At the r2SCAN+rVV10 level, iPrOH adsorbed on bare α-quartz SiO2(0001), closed by siloxane bridges (coverage 0.70 per nm², intact) shows a shortest adsorbate-surface H(ads)···O(surf) contact (non-bonded) of 2.34 Å.
At the r2SCAN+rVV10 level, Ni(EtCp)2 adsorbed on hydroxylated α-Al2O3(0001), with 15.3 bridging OH per nm² (adsorbed without dissociation, 0.73/nm²) shows a shortest adsorbate-surface H(ads)···O(surf) contact (non-bonded) of 2.14 Å and a largest Ni-C bond length change, adsorbed minus free molecule of 0.022 Å.